compound & space group & system & method & remark & result \\
\hline
MgSc2In & Pmmm & (110) surface, 10.3 Å film & PBEsol & - & electronic density of states near the Fermi level (within about 0.2 eV) 1.315 states/eV per atom \\
Au$_2$Sn$_3$(10-11) surface & R-3c, No. 167 & 5.9 Å thick & r²SCAN+SOC & - & electronic density of states near the Fermi level (within about 0.2 eV) 0.467 states/eV per atom \\
As$_2$BaSc$_2$ & I4/mmm, No. 139 & - & r2SCAN & - & electronic density of states near the Fermi level (within about 0.2 eV) 0.949 states/eV per atom \\
LaLiSn$_2$(001) surface & Cmcm, No. 63 & 11.3 Å thick & PBEsol & - & electronic density of states near the Fermi level (within about 0.2 eV) 0.451 states/eV per atom \\
USi & Pnma & (010) surface, 5.2 Å film & PBEsol+SOC & - & electronic density of states near the Fermi level (within about 0.2 eV) 2.381 states/eV per atom; max. atomic spin moment m$_s$ 1.329 μ_B; maximum absolute site-resolved orbital moment m$_{orb}$ 1.034 μ_B \\
YPtAg2 & I4/mmm & - & r2SCAN & - & electronic density of states near the Fermi level (within about 0.2 eV) 0.303 states/eV per atom; ⟨v$_F$⟩ 6.543 10⁵ m/s \\
Ag5Al & Cmmm & - & PBEsol & - & electronic density of states near the Fermi level (within about 0.2 eV) 0.297 states/eV per atom \\
GaIrSc(001) surface & Pnma, No. 62 & 15.0 Å thick & HSE06 & - & electronic density of states near the Fermi level (within about 0.2 eV) 0.415 states/eV per atom \\
Mg3Pd2In & P4/mmm & (110) surface, 8.7 Å film & LDA & - & electronic density of states near the Fermi level (within about 0.2 eV) 0.495 states/eV per atom \\
Co$_2$LaP$_2$(100) surface & P4/nmm, No. 129 & 4.0 Å thick & SOGGA & - & electronic density of states near the Fermi level (within about 0.2 eV) 0.790 states/eV per atom; spin polarisation near the Fermi level -34.22 %; max. atomic spin moment m$_s$ 0.879 μ_B \\
CaCu$_2$Ga$_4$Y(010) surface & Amm2, No. 38 & 10.6 Å thick & HSE06 & - & electronic density of states near the Fermi level (within about 0.2 eV) 0.310 states/eV per atom \\
Zr2Rh2Ag & P4/mbm & (100) surface, 3.7 Å film & SCAN+rVV10 & doubtful & electronic density of states near the Fermi level (within about 0.2 eV) 0.693 states/eV per atom \\
InSSc$_2$(11-20) surface & R3m, No. 160 & 3.5 Å thick & vdW-DF3-opt2 & - & electronic density of states near the Fermi level (within about 0.2 eV) 1.133 states/eV per atom \\
Au$_2$Ba$_2$Sn(100) surface & Immm, No. 71 & 7.1 Å thick & r²SCAN+D3(BJ) & doubtful & electronic density of states near the Fermi level (within about 0.2 eV) 0.466 states/eV per atom \\
AlCoGe(100) surface & P4/nmm, No. 129 & 11.7 Å thick & PBEsol & - & electronic density of states near the Fermi level (within about 0.2 eV) 0.533 states/eV per atom; max. atomic spin moment m$_s$ 0.000 μ_B \\
MgSbZr(001) surface & I4/mmm, No. 139 & 14.7 Å thick & MS-B86bl & - & electronic density of states near the Fermi level (within about 0.2 eV) 0.500 states/eV per atom \\
Ag$_4$Au & - & film, in (110) orientation,, ~9 Å slab cut parallel to {210} of the cubic parent structure, with In occupying the outermost Ag sites & PBEsol & doubtful & electronic density of states near the Fermi level (within about 0.2 eV) 0.373 states/eV per atom \\
K3WS4 & I-43m & (001) surface, 19.0 Å film & HSE06 & doubtful & electronic density of states near the Fermi level (within about 0.2 eV) 0.598 states/eV per atom \\
AuCu2In4 & C2/m & (100) surface, 10.7 Å film & PBEsol & doubtful & electronic density of states near the Fermi level (within about 0.2 eV) 0.434 states/eV per atom \\
IrB$_2$ (iridium diboride) & Pmmn, No. 59 & (100)-oriented surface, 6.3 Å thick & TM & - & electronic density of states near the Fermi level (within about 0.2 eV) 0.236 states/eV per atom \\
MgTiZn$_2$(110) surface & Fm-3m, No. 225 & 11.1 Å thick & r²SCAN+D3(BJ) & - & electronic density of states near the Fermi level (within about 0.2 eV) 0.592 states/eV per atom \\
Ge$_3$MoPt$_2$(110) surface & Pmc2$_1$, No. 26 & 10.1 Å thick & SOGGA & - & electronic density of states near the Fermi level (within about 0.2 eV) 0.440 states/eV per atom \\
Hf5Pd3 & P4/mmm & - & MVS & - & electronic density of states near the Fermi level (within about 0.2 eV) 0.713 states/eV per atom \\
NiPdTe(010) surface & Pnma, No. 62 & 5.6 Å thick & r2SCAN & - & electronic density of states near the Fermi level (within about 0.2 eV) 0.653 states/eV per atom \\